{"compound": "NbRuIrZn", "space_group": "F-43m", "method": "r2SCAN meta-GGA", "solar absorptivity of the opaque material [%]": 44, "visible light transmittance of a 10 nm film [%]": 14, "interband ε2 averaged over 800–2500 nm": 24}
{"compound": "CaLa4Te5", "space_group": "I4/m", "method": "r2SCAN+rVV10", "volume-normalized absorption cross section of a small nanosphere in water (400–700 nm) [μm²/μm³]": 14, "volume-normalized absorption cross section of a small nanosphere in water (700–1350 nm) [μm²/μm³]": 25}
{"compound": "Y4AgAl", "space_group": "P4/mmm", "method": "r2SCAN meta-GGA", "atomic volume [Å³ per atom]": 27.0}
{"compound": "Mn2PtGa", "space_group": "P4/mmm", "method": "r2SCAN meta-GGA", "remark": "metallic, and in good metals electrons carry most of the heat", "bulk modulus divided by modulus of rigidity": 2.34, "longitudinal sound velocity [km/s]": 4.46, "transverse elastic wave velocity vt [km/s]": 2.33, "average speed of sound [km/s]": 2.60, "characteristic Debye temperature Θ [K]": 318, "minimal lattice thermal conductivity (k_min) [W/m·K]": 0.85}
{"compound": "Tl2MnPdBr6", "space_group": "C2/m", "method": "r2SCAN+U+rVV10", "conduction-band effective mass along b [m_e]": 0.76, "effective mass mn* for electrons 17° away from [101] [m_e]": 6.7, "effective mass mn* for electrons 27° away from [10−1] [m_e]": 11}
{"compound": "La2Y4Sn3O2", "space_group": "I4/mmm", "method": "r2SCAN meta-GGA", "La-5d N(EF) per eV per La atom": 0.71, "La-4f N(EF) per eV per La atom": 0.084, "Y-4d N(EF) per eV per Y atom": 0.61, "Sn-5s N(EF) per eV per Sn atom": 0.004, "Sn-5p N(EF) per eV per Sn atom": 0.17, "O-2p N(EF) per eV per O atom": 0.031}
{"compound": "YPt4Ga2", "space_group": "P42/mnm", "method": "r2SCAN meta-GGA", "bare plasma frequency ωpl [eV]": 4.39, "square root of the mean-square Fermi velocity [×10⁵ m/s]": 6.40, "ρλ [×10⁻¹⁶ Ω m²]": 17.0, "minimum unscreened plasma frequency [eV]": 3.32, "max. plasma freq. [eV]": 5.99, "ρλ product along the best axis [×10⁻¹⁶ Ω m²]": 9.55}
{"compound": "C6H4CdN4S2", "space_group": "P21/m", "method": "r2SCAN+rVV10", "C46 [GPa]": 3.8}
{"compound": "NiCu2", "space_group": "C2/m", "method": "r2SCAN meta-GGA", "DOS at the Fermi level [per eV per atom]": 0.53}
{"compound": "CuNb3Se6", "space_group": "P63/mcm", "method": "r2SCAN meta-GGA", "ħω_p (intraband, unscreened) [eV]": 2.47, "smallest principal value of unscreened ħω_p [eV]": 1.23, "position of the lowest plasmon resonance [eV]": 20.52, "solar absorptivity of the opaque material [%]": 64, "visible light transmittance of a 10 nm film [%]": 31, "spectral extent of optical hyperbolicity [eV]": 0.00}
{"compound": "orthorhombic strontium digermanide", "method": "r2SCAN meta-GGA", "effective electron mass in the c direction [m_e]": 0.22, "conduction-band effective mass along b [m_e]": 0.57, "electron effective mass along the a axis [m_e]": 1.7}
{"compound": "Sr3LaCr2Mo2O12", "space_group": "Pm", "method": "r2SCAN+U", "average net Bader charge per Sr atom [e]": 1.63, "average net Bader charge per La atom [e]": 2.15, "average net Bader charge per Cr atom [e]": 1.89, "average net Bader charge per Mo atom [e]": 2.46, "average net Bader charge per O atom [e]": -1.31}